Computed values

compound, symmetry, functional, calculated min. direct gap [eV]
Cs2Hg3Ge2S8, P-1, HSE06, 2.950
InNbO4, P2/c, HSE03, 4.773